Calculated properties

transition-state theory on optB88-vdW//r2SCAN+rVV10 gives the reaction Y(MeCp)3 → C18H20Y* + H* (by C-H scission; Y(MeCp)3 = tris(methylcyclopentadienyl)yttrium) at a full inhibitor layer of aniline (bound by aniline → C6H6N* + ½ H2; 2.7 per nm²) on W(110) (clean surface) (1.48 nm² surface unit cell, gas-phase pressure of 10 Pa) (remark: not checked against measurements; assumes that the H is carried off; the inhibitors move aside, over an unknown barrier; with estimated vibrations) a log10 of net reaction events per site per second at 150 °C, disregarding competing reactions of -0.8, a log10 of net reaction events per site per second at 250 °C, disregarding competing reactions of -1.2 and a log10 of net reaction events per site per second at 350 °C, disregarding competing reactions of -1.4.

transition-state theory on rev-vdW-DF2//r2SCAN+rVV10 gives the reaction O-H* + CoCp(CO)2 → O-Co(CO)2* + CpH (CoCp(CO)2 = dicarbonyl(cyclopentadienyl)cobalt) at a full inhibitor layer of (dimethylamino)trimethylsilane (bound by SiMe3(NMe2) + H* → SiC3H9* + C2H7N; 2.8 per nm²), less one molecule per cell, on amorphous SiO2 with 4.1×10¹⁴ OH/cm² (1.45 nm² surface unit cell, gas-phase pressure of 10 Pa) (remark: not checked against measurements; one patch of a glass that a learned potential made; the slab has a lower form; with estimated vibrations) a log10 of net reaction events per site per second at 150 °C, disregarding competing reactions of -19.7, a log10 of net reaction events per site per second at 250 °C, disregarding competing reactions of -16.0 and a log10 of net reaction events per site per second at 350 °C, disregarding competing reactions of -13.5.

transition-state theory on optB88-vdW//r2SCAN+rVV10 gives the reaction Ru(EtCp)(NC4H4) → C11H12NRu* + H* (by C-H scission, on the surface's metal atoms; Ru(EtCp)(NC4H4) = (ethylcyclopentadienyl)(pyrrolyl)ruthenium) at a full inhibitor layer of acetylacetone (enol) (bound by Hacac → C5H7O2* + ½ H2; 3.4 per nm²) on clean (100)-oriented TiN surface (1.78 nm² surface unit cell, gas-phase pressure of 10 Pa) (remark: not checked against measurements; from a constrained structure, not a true saddle; its electronic state is in doubt; the final products' energy is unknown; with estimated vibrations) a log10 of net reaction events per site per second at 150 °C, disregarding competing reactions of -51.3, a log10 of net reaction events per site per second at 250 °C, disregarding competing reactions of -41.7 and a log10 of net reaction events per site per second at 350 °C, disregarding competing reactions of -35.1.

transition-state theory on rev-vdW-DF2//r2SCAN+rVV10 predicts that the reaction [C6H6N]* + InMe3 → Me* + [C6H6N]InMe2 (InMe3 = trimethylindium) at a full inhibitor layer of aniline (bound by aniline + OH* → C6H6N* + H2O; 4.2 per nm²) on amorphous HfO2 with 6.7×10¹⁴ OH/cm² (1.19 nm² surface unit cell, gas-phase pressure of 10 Pa) (remark: not checked against measurements; one patch of a glass that a learned potential made; with estimated vibrations) has a log10 of net reaction events per site per second at 150 °C, disregarding competing reactions of -18.4, a log10 of net reaction events per site per second at 250 °C, disregarding competing reactions of -15.5 and a log10 of net reaction events per site per second at 350 °C, disregarding competing reactions of -13.5.

transition-state theory on r2SCAN+rVV10 gives the reaction HfCp2Me2 → HfC11H13* + CH3* (HfCp2Me2 = bis(cyclopentadienyl)dimethylhafnium) at a full inhibitor layer of butanethiol (bound by BuSH → C4H9S* + ½ H2; 6.1 per nm²), less one molecule per cell, on Cu(111) (clean surface) (1.48 nm² surface unit cell, gas-phase pressure of 10 Pa) (remark: not checked against measurements; a surface atom is drawn up, over an unknown barrier; from a constrained structure, not a true saddle; the final products' energy is unknown; the inhibitors move aside, over an unknown barrier; with estimated vibrations) a log10 of net reaction events per site per second at 150 °C, disregarding competing reactions of -60.7, a log10 of net reaction events per site per second at 250 °C, disregarding competing reactions of -49.5 and a log10 of net reaction events per site per second at 350 °C, disregarding competing reactions of -41.8.

transition-state theory on optB88-vdW//r2SCAN+rVV10 predicts that the reaction Ru(tmm)(CO)3 → C7H5O3Ru* + H* (by C-H scission; Ru(tmm)(CO)3 = tricarbonyl(trimethylenemethane)ruthenium) at a full inhibitor layer of diethyl sulfide (bound by Et2S → C2H5S* + C2H5*; 2.5 per nm²) on bare Ru(0001) (1.57 nm² cell, gas at 10 Pa) (remark: not checked against measurements; from a constrained structure, not a true saddle; the inhibitors move aside, over an unknown barrier; the top may be a constrained point on the way into the layer; with estimated vibrations) has a log10 of net reaction events per site per second at 150 °C, disregarding competing reactions of -4.6, a log10 of net reaction events per site per second at 250 °C, disregarding competing reactions of -3.9 and a log10 of net reaction events per site per second at 350 °C, disregarding competing reactions of -3.4.

transition-state theory on HSE06-D3(BJ)//r2SCAN+rVV10 gives the reaction [C5H7O2]* + Ru(PhEt)(Et-chd) → [C5H7O2]Ru(PhEt)* + Et-chd (Ru(PhEt)(Et-chd) = (1-ethyl-1,4-cyclohexadiene)(ethylbenzene)ruthenium) at a full inhibitor layer of acetylacetone (enol) (bound by Hacac + NH2* → C5H7O2* + NH3; 3.4 per nm²) on a-Si3N4 with 4.3 NH2/nm² and 4.3 NH/nm² (1.16 nm² surface unit cell, gas-phase pressure of 10 Pa) (remark: not checked against measurements; crowded by its periodic images; from a constrained structure, not a true saddle; its edge-sharing tetrahedra may be unusually reactive; one patch of a glass that a learned potential made; the products lie above the transition state; the slab has a lower form; with estimated vibrations) a log10 of net reaction events per site per second at 150 °C, disregarding competing reactions of -22.4, a log10 of net reaction events per site per second at 250 °C, disregarding competing reactions of -17.3 and a log10 of net reaction events per site per second at 350 °C, disregarding competing reactions of -13.9.

transition-state theory on optB88-vdW//r2SCAN+rVV10 predicts that the reaction N-H* + Hf(NMe2)4 → N-Hf(NMe2)3* + HNMe2 (Hf(NMe2)4 = tetrakis(dimethylamido)hafnium) on θ-phase TaN(0001) capped by one monolayer of NH in the next N positions (0.89 nm² surface unit cell, gas-phase pressure of 10 Pa) (remark: r2SCAN+rVV10 missed its lab check on sticking probabilities; a structure isn't fully relaxed; crowded by its periodic images; its electronic state is in doubt) has a log10 of net reaction events per site per second at 150 °C, disregarding competing reactions of -5.1, a log10 of net reaction events per site per second at 250 °C, disregarding competing reactions of -5.5, a log10 of net reaction events per site per second at 350 °C, disregarding competing reactions of -5.8 and a log10 of net reaction events per site per second at 450 °C, disregarding competing reactions of -6.0.